Formula, Symmetry, System, Theory, Remark, Result, experimental value
NbAsP, No. 12, -, hybrid DFT (HSE06), -, mean atomic volume 16.9 Å³/atom, -
CdZn₅S₄Se₂, No. 156, strained +4.5% in shear between [0001] and [112̄0], DFT (PBEsol), -, energy relative to the unstrained structure 3.145 meV atom⁻¹; shear stress σs 1.056 GPa, -
Ba₂P, No. 139, -, DFT (PBEsol), -, mass per unit volume 5.034 g/cm3; average nearest-neighbour interatomic distance 3.221 Å; lattice parameter c 17.39 Å; average distance from the P site to its 9 nearest neighbors 3.399 Å, -
ordered La₂P₀.₅Sb₀.₅Bi, No. 10, -, HISS, -, electronic DOS in a window of about ±0.4 eV centered on the Fermi energy 0.092 states/eV per atom, -
PdIn2, I4/mcm, -, DFT (r2SCAN), -, mean atomic volume 20.5 Å³/atom, -
Pd₂FeAu, No. 123, -, PET-OMat-S (machine-learned potential), -, polycrystalline shear modulus in the Voigt-Reuss-Hill approximation 44.11 GPa; Hill Young's modulus EH 119.9 GPa; elastic stiffness c11 200.3 GPa; elastic stiffness c12 90.48 GPa; elastic stiffness c13 128.0 GPa; elastic stiffness c33 181.3 GPa, -
InB₂As₃, No. 44, -, DFT (PBEsol), -, computed bandgap 0.00 eV, -
TiZn3, P63/mmc, on the lattice of ZrZn3, BLYP, -, computed bandgap 0.00 eV, -
Al6AsP2Sb3, C2/m, -, PET-OMAD-S (machine-learned potential), -, bulk modulus 75 GPa, -
ordered SrRu₂GeAs₀.₅P₀.₅, No. 38, -, DFT (r2SCAN), -, computed bandgap 0.00 eV, -
Ba₂LuPO₆, No. 225, "under biaxial strain of +1.6% in the (001) plane, other dimensions fixed", hybrid DFT (HSE06), -, computed bandgap 5.97 eV, -
In2SnF4, I4/mmm, -, r2SCAN+rVV10, without LO-TO splitting, ω_max(Γ) 335 cm-1, -
TiNb₂Al₉, No. 69, P = 7.5 GPa, PET-OMat-S (machine-learned potential), -, mean atomic volume 15.1 Å³/atom, -
Zr2Co2BiSb, P-4m2, 1 + 1 superlattice, r2SCAN+SOC, -, hole effective mass mh* harmonically averaged over directions 1.196 m_e, -
Y₂GaN₃, No. 71, -, DFT (PBEsol), -, one-third of the trace of the high-frequency dielectric tensor 9.919; orientationally averaged refractive index in the long-wavelength limit 3.149, -
VTaO₄, No. 22, -, PET-OMat-S (machine-learned potential), not the ground state, θD^el 439.4 K, -
delta-Pd2Al3, P-3m1, +2% biaxial strain in the (11-20) plane, DFT (r2SCAN), -, unit cell dimension a 4.258 Å; lattice parameter c 5.279 Å; mass per unit volume 5.996 g/cm3; average nearest-neighbour interatomic distance 2.562 Å; shortest Pd–X distance (X in the first shell) 2.555 Å; distance from Pd to its farthest first-shell neighbor 2.992 Å, "unstrained Pd2Al3 (D5_13, P-3m1): a = 4.219, c = 5.161 Å; unstrained Pd2Al3 (P-3m1): density 6.132 g/cm³ (X-ray)"
ordered Li₃Sb₀.₅As₀.₅, No. 123, 1/1 superlattice, rMS-RPBEl, -, average electron effective mass 0.34 m_e, -
Bi₄O₇, No. 2, under biaxial strain of +2% in the (001) plane, DFT (PBEsol), doubtful, one-third of the trace of the high-frequency dielectric tensor 7.150; orientationally averaged refractive index in the long-wavelength limit 2.674, -
Ga₂AlPAs₂, No. 119, -, PET-OMAD-S (machine-learned potential), -, formation enthalpy -0.37 eV per atom, -
MnGaO3, P63/mmc, on the lattice of NiGaO3, PBEsol+SOC, -, net magnetization 0.80 Bohr magnetons per atom, -
ordered In₀.₂₅Ga₀.₇₅Te₀.₅Se₀.₅, No. 160, "under biaxial strain of +1% in the (0001) plane, other dimensions fixed", PET-OMat-S+D3(BJ) (machine-learned potential), -, lowest zone-center optical phonon frequency (negative if imaginary) 18.79 cm-1, -
La4Lu2O9, P3m1, -, r2SCANh, -, computed bandgap 5.09 eV, -
Zr3VN4, Pmm2, -, r2SCAN+D3(BJ)-ATM, -, electronic DOS in a window of about ±0.2 eV centered on the Fermi energy 0.475 states/eV per atom, -